Calculated properties

## GdPd6Sn(111) (space group Fm-3m)
RPBE results
adsorption energy of H by RPBE: -0.51 eV
adsorption energy of O by RPBE: 0.39 eV
adsorption energy of H less that of O by RPBE: -0.91 eV

## Mg5Tl2In12Si5As4P20 (space group I-4), neutral V_Mg, at the Mg-rich extreme
r²SCAN results
formation energy: 3.95 eV

## Ti3N4 (space group P63/m)
r²SCAN results
magnetic moment: 0.00 μB/atom

## Cs2HfS4 (space group Cmcm)
r2SCAN+rVV10 results
density: 4.49 g/cm³
energy above competing phases: 37 meV/atom
cohesive energy: 4.45 eV/atom

## Cd2GeI6 (space group P-3m1)
r2SCAN+D4 results
shear modulus: 8 GPa
Young's modulus: 21 GPa

## WMn4Pb4 (space group C2/m)
r²SCAN results
bulk modulus: 49 GPa

## Al2SnS4 (space group Pnna)
r2SCAN+rVV10 results
bulk modulus: 27 GPa

## EuB2O4 (space group Pccn)
HSE06 results
calculated band gap: 3.22 eV

## Mn3AlC (space group Pm-3m), compare: mixture
RPBE against the same mixture relaxed again results
energy in RPBE above the mixture of its competing phases: -26 meV per atom

## cubic BAs, H_i
r2SCAN, against HSE06's band edges results
defect's donor level, below the conduction-band bottom: 1.20 eV
defect's deepest level, from the nearer band edge: 0.75 eV
defect's acceptor level, above the valence-band top: 1.09 eV
formation energy of interstitial H⁺ at the valence-band top: 2.42 eV

## Ta2SiB2 (space group Pmmn)
r²SCAN results
density: 11.95 g/cm³
energy above competing phases: 30 meV/atom
cohesive energy: 7.24 eV/atom
states at Fermi level: 0.18 per eV per atom

## Ni6IrCu (space group Cmmm)
r²SCAN results
largest atomic moment: 0.87 μB
magnetisation: 0.59 T
size of the spin polarisation at Fermi level: 57 %
lead of parallel spins over the best other order: 21 meV per magnetic atom

## TaNiB(170) (space group Cmcm), spin polarization neglected
r²SCAN results
surface energy: 3.25 J/m2

## Y4AlN3(0001) (space group P63/mmc)
r2SCAN+rVV10 results
surface energy: 1.76 J/m2

## MnPd15S16(110) (space group I-4)
r²SCAN results
surface energy: 0.89 J/m2

## Rb5AgP2 (space group R-3m)
r²SCAN results
formation energy: -0.34 eV/atom

## ScRuCuTe(100) (space group F-43m)
r2SCAN+rVV10 results
surface energy: 0.74 J/m2

## CaO
r2SCAN+rVV10 results
magnetic moment: 0.00 μB/atom

## Rb3Nd3SeS5 (space group P63), P_S
r2SCAN, against HSE06's band edges results
remark: 4f levels left out
defect's donor level, below the conduction-band bottom: 2.44 eV
dopant acceptor level above the valence-band top: 1.32 eV
defect's deepest level, from the nearer band edge: 1.32 eV

## Y3RhC4(112) (space group Immm)
r2SCAN+rVV10 results
surface energy: 1.38 J/m2

## Lu7InNb8O31 (space group P1)
r²SCAN results
magnetic moment: 0.00 μB/atom

## Ca12Al14O33 (space group P1)
HSE06 results
calculated band gap: 4.26 eV
experimental value: Ca12Al14O33 (I-43d): band gap 7.0 eV (stoichiometric insulating C12A7, approximate)

## Sc2Rh3Cd2 (space group I4/mmm)
r²SCAN results
magnetic moment: 0.00 μB/atom

## LiVO2(OH)2(110) (space group P1)
r2SCAN+rVV10 results
remark: may be polar
surface energy: 0.46 J/m2

## GeSe (space group Pnnm)
r2SCAN+D4 results
density: 5.20 g/cm³
energy above competing phases: 9 meV/atom
experimental value: GeSe (orthorhombic, Pnma): density 5.529 g/cm³

## NiSeO3 (space group Pnma)
r2SCAN+U+rVV10 results
magnetic moment: 0.00 μB/atom

## Tl2HgCdInTa3O14 (space group P-1)
r2SCAN+rVV10 results
bulk modulus: 169 GPa

## Mn4RuSiB2 (space group I4/mcm)
r²SCAN results
largest atomic moment: 2.73 μB
magnetisation: 1.49 T
size of the spin polarisation at Fermi level: 26 %
lead of parallel spins over the best other order: 28 meV per magnetic atom

## CaN4 (space group Cmmm)
r²SCAN results
formation energy: -0.33 eV/atom

## CrMoO4 (space group Cmmm)
r2SCAN+U results
calculated band gap: 0.22 eV

## Ta3BeB5(21-31) (space group P-62m)
r²SCAN results
surface energy: 2.71 J/m2

## Nb2MnCo5B2 (space group P4/mbm)
r²SCAN results
largest atomic moment: 3.29 μB
magnetisation: 0.84 T
size of the spin polarisation at Fermi level: 58 %
lead of parallel spins over the best other order: 33 meV per magnetic atom